crystal	space group	case	functional	remark	isotropic hyperfine interaction with the ²⁹Si nucleus [MHz]	A_dip(²⁹Si) (A∥ = A_iso + 2A_dip) [MHz]
4H-SiC	P63mc	vacancy of Si next to interstitial H, 4H polytype, charge 0, spin 3/2, on the hexagonal site of Si, about C3v symmetry, nucleus: Si with 4 C at 1.85 to 1.89 Å, 1.85 Å from the atom with the most spin, mean of 3 alike	DD-PBE0 on HSE06 geometries	a state with opposed spins is lower; not HSE06's ground state; the isotropic part lacks core polarization	9.71	0.11
diamond cubic Si	Fd-3m	Cl on Si's site, charge +2, spin 1/2, about C2v symmetry, nucleus: Si with 4 Si at 2.35 to 2.37 Å, 3.54 Å from the atom with the most spin, mean of 2 alike	r2SCAN on HSE06 geometries	the isotropic part lacks core polarization	-15.5	-1.06
α-quartz SiO2	P3221	As on Si's site next to B on Si's site, charge +1, spin 1/2, about C1 symmetry, nucleus: Si with 4 O at 1.59 to 1.70 Å, 1.7 Å from the atom with the most spin	HSE06	HSE06, which gave the structure, may spread the hole too far; the isotropic part lacks core polarization	18.7	-0.67
sinoite (disilicon dinitride oxide)	-	Cu_Si, charge +1, spin 2, about C1 symmetry, nucleus: Si with 1 O at 1.61 Å and 3 N at 1.71 to 1.74 Å, 3.19 Å from the atom with the most spin	HSE06	the isotropic part lacks core polarization	8.04	0.12
beta-trisilicon tetranitride	-	Tiᵢ, charge 0, spin 1, about Ci symmetry, nucleus: Si with 4 N at 1.73 to 1.74 Å, 3.47 Å from the atom with the most spin, mean of 2 alike, the higher in isotropic coupling's size of 2 such	HSE06	this charge is never the stable one; the isotropic part lacks core polarization	-12.3	-0.45
tetragonal hafnium(IV) silicate	I4₁/amd	Va_Si, charge -3, spin 1/2, about Cs symmetry, nucleus: Si with 4 O at 1.62 to 1.63 Å, 3.73 Å from the atom with the most spin	r2SCAN on HSE06 geometries	this charge is never the stable one; the isotropic part lacks core polarization	-28.0	-2.96